We ran py-sc-fermi on GaAlN$_{2}$ in P3m1 (density: 18, kelvin: 300, masses: electron 0.25 hole 2.75) and found that its log10 of the electron carrier density n (cm⁻³) at 300 K is 15.1.